amorphous Ga-Zn mixed oxide with a molar Ga-to-Zn ratio of 2:1, Ga atom (bonded to 4 O at 1.81 to 1.90 Å) (the lower in coupling of 2 such), defect-free, melt-quenched sample 1 by LAK on r²SCAN geometries (remark: such values missed their lab check; a learned potential made the glass) => quadrupole coupling C_Q of ⁷¹Ga 14.9 MHz
Ga₂O₃ with an amorphous structure, Ga atom (bonded to 5 O; 1.98 Å from the defect) at an O vacancy holding one H (charge +1; as H on metal; the missing O was bonded to 3 Ga; nearest metals Ga at 1.8 Å, Ga at 2.0 Å, Ga at 2.3 Å, Ga at 3.1 Å and Ga at 3.2 Å) by r2SCAN meta-GGA (remark: such values missed their lab check; a learned potential made the glass) => quadrupole coupling C_Q of ⁷¹Ga -27.1 MHz, field-gradient asymmetry η 0.67
low-density non-crystalline InGaZnO₄ (mass density 5.53 g/cm³), Ga atom (bonded to 4 O; 3.72 Å from the defect) at interstitial H (charge +1; as a hydroxyl; nearest metals Zn at 2.5 Å, Zn at 2.5 Å, In at 2.8 Å, Zn at 3.4 Å and In at 3.5 Å) by LAK on r²SCAN geometries (remark: such values missed their lab check; a learned potential made the glass) => quadrupole coupling C_Q of ⁷¹Ga 19.8 MHz
amorphous In-Ga-Zn oxide (In:Ga:Zn = 1:3:2), Ga atom (bonded to 4 O at 1.82 to 1.86 Å) (the lower in coupling of 2 such), defect-free, quenched sample 4 by r2SCAN meta-GGA (remark: such values missed their lab check; a learned potential made the glass) => quadrupole coupling C_Q of ⁷¹Ga 8.4 MHz, field-gradient asymmetry η 0.39
a-InGaZnO (In:Ga:Zn = 1:4:1), Ga atom (bonded to 5 O; 3.45 Å from the defect) at interstitial H (charge -1; as a hydroxyl; nearest metals Ga at 2.4 Å, Ga at 2.5 Å, Ga at 2.9 Å, In at 3.1 Å and Ga at 3.3 Å) by LAK on r²SCAN geometries (remark: such values missed their lab check; a learned potential made the glass; metals trap two of the electrons, and in HSE06 such forms are almost never as stable as charge +1) => quadrupole coupling C_Q of ⁷¹Ga -19.8 MHz
a-InGaZnO (In:Ga:Zn = 2:1:2), Ga atom (bonded to 4 O; to 5 O without the defect; 3.05 Å from the defect) at an O vacancy (charge +2; the missing O was bonded to 2 In and 1 Zn; nearest metals In at 2.1 Å, In at 2.4 Å, Zn at 2.7 Å, Ga at 3.1 Å and Zn at 3.4 Å) by LAK on r²SCAN geometries (remark: such values missed their lab check; a learned potential made the glass) => quadrupole coupling C_Q of ⁷¹Ga 13.2 MHz
amorphous Ga-Zn mixed oxide with a molar Ga-to-Zn ratio of 5:1, Ga atom (bonded to 4 O; 3.74 Å from the defect) at an O vacancy (charge 0; the missing O was bonded to 3 Ga; nearest metals Ga at 1.5 Å, Ga at 1.6 Å, Ga at 2.2 Å, Ga at 3.4 Å and Ga at 3.7 Å) by LAK on r²SCAN geometries (remark: such values missed their lab check; a learned potential made the glass; the sign means little, as η is near 1) => quadrupole coupling C_Q of ⁷¹Ga -23.1 MHz
amorphous Ga-Zn mixed oxide with a molar Ga-to-Zn ratio of 1:2, Ga atom (bonded to 4 O; 3.69 Å from the defect) at an O vacancy holding one H (charge +1; as H on metal; the missing O was bonded to 2 Ga and 2 Zn; nearest metals Ga at 1.7 Å, Zn at 2.5 Å, Zn at 2.7 Å, Zn at 3.4 Å and Ga at 3.6 Å) by r2SCAN meta-GGA (remark: such values missed their lab check; a learned potential made the glass; includes a lasting rearrangement of the glass) => quadrupole coupling C_Q of ⁷¹Ga 28.9 MHz, field-gradient asymmetry η 0.75